First-principles data

compound  space group  functional  mean distance from Pb to its 12 nearest neighbours [Å]
Pd₁₄BiPbAs₄  No. 65  GGA-PBEsol  2.897